Computed values

## β-Si3N4 (P63/m), interstitial N, charge +2, spin 1/2, about Cs symmetry, nucleus: N with 3 Si at 1.68 to 1.76 Å, 3.35 Å from the atom with the most spin, mean of 2 alike
r2SCAN on HSE06 geometries results
remark: in a test radical the isotropic part was over 25% off the all-electron value
a_iso(¹⁴N): 3.66 MHz
dipolar hyperfine coupling T of ¹⁴N (A∥ = A_iso + 2T): 1.53 MHz